DFT results

| formula | symmetry | system | theory | result |
|---|---|---|---|---|
| Sc5P4O | I4 | Ta substituting for Sc (13-fold site), 5% Ta | SOGGA | density of states N(E) averaged over approximately EF ± 0.4 eV 0.281 states/eV per atom |
| Zr2NiGe2 | C2/m | - | optB86b-vdW | density of states N(E) averaged over approximately EF ± 0.4 eV 0.533 states/eV per atom |
| TiPt2Al | P4/mmm | under -1% of biaxial strain in the (001) plane | MS-B86bl | density of states N(E) averaged over approximately EF ± 0.4 eV 0.625 states/eV per atom |
| orthorhombic Sc-Mn-Rh compound ScMnRh6 | Pmmm, no. 47 | neutral scandium vacancy, calculated in a cell of 32 atoms | r²SCAN | density of states N(E) averaged over approximately EF ± 0.4 eV 1.053 states/eV per atom; net magnetic moment of the simulation cell (spin only) 0.001 μB; maximum local spin moment 3.881 μB |